DFT results

Compound  Symmetry  Case  Theory  Remark  Result
amorphous InGaZnO4 with 6.9 OH per nm²  -  band of the O-H stretch of hydrogen-bonded OH bonded to In and Zn (one mode per cell) at the reacting site after the step O-H* + O-AlMe2* → (O)2AlMe* + CH4 (earlier: AlMe3 monomer binds at O-H and loses Me as CH4), 1.2 nm² cell  rev-vdW-DF2  not checked against measurements; one small patch, and a learned potential made the glass; the product may have lower forms  infrared intensity I$_⊥$ (per cell, field perpendicular to the surface plane) 6.1 km/mol
ZrN  Fm-3m  Fe migration by the interstitial mechanism  DFT (r2SCAN)  -  Bader charge on Fe in the most stable configuration 0.17 e; magnetic moment of Fe in the lowest-energy state 0 μ_B; relaxation volume in the lowest-energy state 15.4 Å3; nearest iron-nitrogen separation in the lowest-energy state 1.93 Å; nearest iron-zirconium separation in the lowest-energy state 2.03 Å
amorphous InGaZnO_x (In/Ga/Zn molar ratio 1/3/6)  -  O atom (bonded to 1 Ga and 3 Zn; to 1 Ga and 2 Zn without the defect; 3.26 Å from the defect) at an O vacancy holding two H (charge +2; as one H on metal and a hydroxyl; the missing O was bonded to 4 Zn; nearest metals Zn at 1.8 Å, Zn at 2.1 Å, Zn at 2.7 Å, Zn at 2.9 Å and Ga at 3.5 Å)  DFT (r2SCAN)  not checked against measurements; a learned potential made the glass; without the cell's charged background, about 0.2 eV higher per unit of positive charge; with the core hole its sign may differ  O 1s binding energy shift without final-state effects, relative to the O average in the defect-free film 0.65 eV; initial-state oxygen 1s core-electron binding energy minus that of the same atom without the defect 0.98 eV
(101)-oriented alpha-cristobalite SiO$_2$ with 4.9 Q3 Si-OH surface sites per nm²  -  band of the O-H stretch of OH bonded to Hf and Si (one mode per cell) at the reacting site before the step O-HfCl2(OH)* + H2O → O-HfCl(OH)2* + HCl (earlier: HfCl4 binds at O-H and loses Cl as HCl, then H2O replaces the grafted group's Cl with OH, releasing HCl), 1.6 nm² supercell  rev-vdW-DF2  -  d$_{avg}$ of the bonds involved in the stretching mode 0.979 Å